Computed values

crystal	space group	system	method	result
ScIn$_2$I$_5$	Cm	-	r²SCAN+rVV10	electrons per atom (filled shells, Sc 3d) 1.6; electrons per atom (filled shells, In 5s) 1.9; band centre from the valence band top (filled shells, In 5s) -2.78 eV; electrons per atom (filled shells, In 5p) 1.0; electrons per atom (filled shells, I 5p) 5.3; band centre from the valence band top (filled shells, I 5p) -1.95 eV
MnF5	Pnma	-	r²SCAN+U+rVV10	mean spins with what they induce (Mn) 2 μB
Bi$_{12}$FeO$_{20}$	I222	-	r²SCAN+U	calculated least direct gap 0.82 eV; calculated band gap with spin-orbit coupling 0.82 eV
La7CoBr12	R-3	-	r²SCAN+rVV10	mean Bader basin volume (La) 24.2 Å³; mean Bader basin volume (Co) 29.4 Å³; mean Bader basin volume (Br) 39.8 Å³
Cu$_6$AuGe$_2$	P-62m	-	DFT (r2SCAN)	states at the Fermi level per eV per atom of its element (Cu 3d) 0.092; states at the Fermi level per eV per atom of its element (Au 5d) 0.082; states at the Fermi level per eV per atom of its element (Ge 4s) 0.085; states at the Fermi level per eV per atom of its element (Ge 4p) 0.30
MgIr$_4$Ga$_3$	P4/mmm	193Ir Mössbauer effect	DFT (r2SCAN)	isomer shift against Ir metal (Ir) -1.05 mm/s
Tl2Cu(CO3)2	P21/c	-	DFT (r2SCAN)	nearest neighbours (C–O) 1.27 Å; nearest neighbours (Cu–O) 1.96 Å; nearest neighbours (Tl–O) 2.59 Å
La$_2$Au$_3$Al$_4$Sb	P-4m2	-	DFT (r2SCAN)	unscreened plasma energy of free electrons 4.04 eV; least unscreened plasma energy over polarisations 2.97 eV; lowest plasmon 12.91 eV; sunlight absorbed by an opaque piece 41 %; daylight through a 10 nm film 22 %; width of hyperbolic range 0.00 eV
Pd$_8$Si$_2$Bi	C2/m	-	DFT (r2SCAN)	mean Bader basin volume (Pd) 16.5 Å³; mean Bader basin volume (Si) 9.9 Å³; mean Bader basin volume (Bi) 21.0 Å³
SrRuO$_4$	I4$_1$/a	-	DFT (r2SCAN)	largest spin moment within a sphere 0.80 μB
ErAgP2Se6	P-31c	-	r²SCAN+rVV10	electron density of states mass 4.0 m_e; effective density of conduction states at 300 K 2e+20 per cm³; distance to the next conduction band 0.00 eV; hole mass 1.7 m_e; hole density of states mass 5.0 m_e; effective density of valence states at 300 K 2.8e+20 per cm³
NH$_5$VSe$_2$O$_7$	P2$_1$/m	-	r²SCAN+U	bulk modulus 39 GPa
Ba$_2$LaHfO$_6$	C2/m	-	DFT (r2SCAN)	quadrupole coupling size (La) 17.8 MHz; highest NQR line (La) 3.73 MHz; field gradient Vzz (Hf) -3.66 ×10²¹ V/m²; field gradient's asymmetry (Hf) 0.55; quadrupole coupling size (Hf) 298 MHz; highest NQR line (Hf) 61.9 MHz
TlPu$_2$Br$_6$	P-31m	-	r²SCAN+U	electrons per atom (filled shells, Tl 6s) 2.0; band centre from the valence band top (filled shells, Tl 6s) -6.10 eV; electrons per atom (filled shells, Tl 6p) 0.7; electrons per atom (filled shells, Pu 6d) 1.6; electrons per atom (filled shells, Pu 5f) 5.6; band centre from the valence band top (filled shells, Pu 5f) -1.31 eV
KLaFe(CN)6	P-31c	-	DFT (r2SCAN)	field gradient Vzz (K) 1.11 ×10²¹ V/m²; field gradient's asymmetry (K) 0.00; quadrupole coupling size (K) 1.62 MHz; highest NQR line (K) 0.811 MHz; field gradient Vzz (La) 8.80 ×10²¹ V/m²; field gradient's asymmetry (La) 0.00
CaCu5-type YNi$_5$	-	-	DFT (r2SCAN)	site moments (Y) -0.07 μB